Simulation summary

## rock-salt PbSe (space group Fm-3m), (001) surface, 9.4 Å film
HSE06 results
E_vac − E_VBM: 4.85 eV

## MgVPBr (space group P4/mmm, No. 123)
PW91 results
max. atomic spin moment ms: 2.724 μ_B

## In2AlPAs2 (space group Cm), (010) surface, 6.2 Å film
PBE results
surface energy: 0.61 J m-2

## HfTi₅N₆ (space group C2/m, No. 12), (100) surface, thickness t = 6.5 Å
PBE results
computed energy band gap: 0.00 eV

## HfTiO4 (space group P2/c), (001) surface, 7.7 Å film
HSE06 results
E_vac − E_VBM: 7.10 eV

## InGa₅As₆ (space group Cm, No. 8), (010) surface, thickness t = 12.2 Å
PBE0@PBE results
computed energy band gap: 2.11 eV

## CoCuAl₂ (space group P4/mmm, No. 123), neutral Al(Cu) center, 32 atoms per supercell, pure elements as reference
LDA results
remark: doubtful: it includes the strain energy of another functional's geometry
formation energy E_f: 0.83 eV

## Ge₂Si (space group C2/c, No. 15)
PET-MAD-S 1.6 (machine-learned potential) results
atomic volume: 21.9 A^3/atom

## LaSeBr (space group Pnma), (010) surface, 4.5 Å film
PBE results
surface energy: 0.06 J m-2

## IrNiSi₂ (space group Pmc2₁, No. 26), (010) surface, thickness t = 17.9 Å
PBE results
D(E) averaged from about 0.2 eV below to about 0.2 eV above EF: 0.330 states/eV per atom

## ordered Hf₀.₅Zr₀.₅TaSe₄, 2D form
LDA results
remark: doubtful: it includes the strain energy of another functional's geometry
E_form: -0.97 eV atom⁻¹

## Fe (space group Fm3̄m, No. 225), (001) surface, thickness t = 13.6 Å
LDA results
remark: doubtful
surface energy: 4.17 J m-2
expt.: Fe (phase not stated): mean surface energy = 2 J/m² (at elevated temperature)

## CdMnBr₃Cl, 2D form
WC results
remark: doubtful
hole effective mass mh* harmonically averaged over directions: 1.086 m0

## MoSi2-type FeAl₂ (space group I4/mmm, No. 139), (100) surface, thickness t = 4.5 Å
MACE-MPA-0 (machine-learned potential) results
surface energy: 2.03 J m-2

## HfZrC2 (space group P4/mmm), (110) surface, 9.4 Å film
PET-OMAD-S (machine-learned potential) results
surface energy: 1.86 J m-2

## ordered Sn₀.₅Ge₀.₅Sb₂S₁.₅Te₂.₅ (space group Pm, No. 6)
rev-vdW-DF2 results
average nearest-neighbor distance for germanium atoms: 2.568 angstrom
average nearest-neighbor distance for tin atoms: 2.676 angstrom